Calculations on orthorhombic Zr7TaCo2Ni2 (space group Cmm2, orthorhombic) with SOGGA11 (remark: doubtful: it includes the strain energy of another functional's geometry) yield a mixing enthalpy with respect to Cmme Ta4CoNi and Cmme Zr4CoNi of 8.298 meV atom⁻¹.